DFT results

At the LDA level, an As substitutional on Te (As<sub>Te</sub>) (site 1 of 2) in ordered HfS<sub>0.4</sub>Se<sub>1.2</sub>Te<sub>0.4</sub> (P3m1, #156) (1 of 6 replaced) (remark: doubtful: it includes the strain energy of another functional's geometry) shows an energy of substitution of 0.96 eV.
According to HSE06, Cl substituting for Br (site 3 of 5) in Li4CuBr5 (R3m) (1 in 15) (remark: doubtful: it includes the strain energy of another functional's geometry) has an energy of substitution of -0.17 eV.
At the mBEEF level, a Pd substitutional on Ag (Pd<sub>Ag</sub>) (6-fold site) in Ca<sub>3</sub>Ag<sub>8</sub> (Im-3m, #229) (1 of 32 replaced) shows an energy of substitution of -0.44 eV.
At the SOGGA level, a Zn substitutional on Si (Zn<sub>Si</sub>) in IrNiSi (F-43m, #216) (1 of 8 replaced) (remark: doubtful) shows an energy of substitution of 3.11 eV.
At the HSE06 level, a Cu substitutional on Pd (Cu<sub>Pd</sub>) in Cs<sub>2</sub>PdSb<sub>2</sub> (C2/c, #15) (1 of 6 replaced) (remark: doubtful: it includes the strain energy of another functional's geometry) shows an energy of substitution of 1.52 eV.
According to PET-MAD-S 1.6 (machine-learned potential), Pb substituting for In (site 1 of 2) in CdIn2SnO6 (R3) (1 in 6) has an energy of substitution of 2.50 eV.
At the SevenNet-l3i5 (machine-learned potential) level, Pt substituting for Ni in CoPd2Ni (P-6m2) (1 in 9) shows an energy of substitution of -0.50 eV.
According to r2SCAN+rVV10, a Si substitutional on P (Si<sub>P</sub>) (site 3 of 4) in In<sub>5</sub>Ga<sub>2</sub>P<sub>4</sub>As<sub>3</sub> (Cm, #8) (1 of 12 replaced) has an energy of substitution of 1.86 eV.
At the BEEF-vdW level, P substituting for O (4-fold site) in perovskite YGaO3 (Pnma) (1 in 24) (remark: doubtful: it includes the strain energy of another functional's geometry) shows an energy of substitution of 7.35 eV.
According to WC, Ca substituting for Rb in Rb2HfF6 (P-3m1) (1 in 6) (remark: doubtful: it includes the strain energy of another functional's geometry) has an energy of substitution of 1.18 eV.
According to MACE-MPA-0 (machine-learned potential), a Cr substitutional on Al (Cr<sub>Al</sub>) (next to 8 Al and 4 Ti) in HfGa2-type TiAl<sub>2</sub> (1 of 16 replaced) has an energy of substitution of 0.90 eV.
According to PET-OMat-S (machine-learned potential), a S substitutional on As (S<sub>As</sub>) (site 2 of 2) in ordered AlAs<sub>0.8</sub>Sb<sub>0.2</sub> (Cm, #8) (1 of 12 replaced) has an energy of substitution of -0.23 eV.
According to MACE-MPA-0 (machine-learned potential), K substituting for Ca in Ca4Bi6O13 (Pm) (1 in 8) has an energy of substitution of 3.71 eV.
According to HSE06, Zr substituting for Ca in CaLaAl2Si2 (P-3m1) (1 in 4) has an energy of substitution of -0.07 eV.
According to LAK, a N substitutional on O (N<sub>O</sub>) (3-fold site) in LuBiO<sub>4</sub> (C2/c, #15) (1 of 16 replaced) (remark: doubtful: it includes the strain energy of another functional's geometry) has an energy of substitution of 4.78 eV.
At the r2SCAN level, a Hf substitutional on Sn (Hf<sub>Sn</sub>) in stannite-type Cu<sub>2</sub>HgSnSe<sub>4</sub> (1 of 4 replaced) shows an energy of substitution of -2.15 eV.
According to MACE-MPA-0 (machine-learned potential), an In substitutional on Pd (In<sub>Pd</sub>) (next to 4 Pd, 3 Zn and 4 Zr) in Zr<sub>2</sub>Pd<sub>4</sub>ZnAl (P-3m1, #164) (1 of 16 replaced) has an energy of substitution of 1.13 eV.
According to HSE06, a C substitutional on N (C<sub>N</sub>) in ordered Hf<sub>0.5</sub>Ti<sub>0.5</sub>N (R-3m, #166) (1 of 14 replaced) has an energy of substitution of 1.15 eV.
According to WC, a Ge substitutional on Si (Ge<sub>Si</sub>) in Cu<sub>2</sub>ZnSiS<sub>4</sub> (Pmn2<sub>1</sub>, #31) (1 of 4 replaced) (remark: doubtful: it includes the strain energy of another functional's geometry) has an energy of substitution of 1.00 eV.
According to r2SCAN, a Co substitutional on Mn (Co<sub>Mn</sub>) in MnIr<sub>4</sub>Ga<sub>3</sub> (I4/mmm, #139) (1 of 4 replaced) has an energy of substitution of 1.19 eV.
At the HSE06 level, a Ga substitutional on Co (Ga<sub>Co</sub>) in V<sub>6</sub>MnCo (P4/mmm, #123) (1 of 4 replaced) shows an energy of substitution of -0.41 eV.
At the PET-MAD-S 1.6 (machine-learned potential) level, Ge substituting for Al (next to 3 Mg and 6 Y) in MgYAl (P31m) (1 in 9) shows an energy of substitution of -1.27 eV.
According to r2SCAN+SOC, a Pb substitutional on Ru (Pb<sub>Ru</sub>) in Ru<sub>2</sub>Al<sub>3</sub> (I4/mmm, #139) (1 of 18 replaced) (remark: doubtful: it includes the strain energy of another functional's geometry) has an energy of substitution of 3.74 eV.
According to LDA, a S substitutional on Sb (S<sub>Sb</sub>) in ordered Na<sub>2</sub>AgP<sub>0.5</sub>Sb<sub>0.5</sub> (Amm2, #38) (1 of 4 replaced) (remark: doubtful: it includes the strain energy of another functional's geometry) has an energy of substitution of -0.83 eV.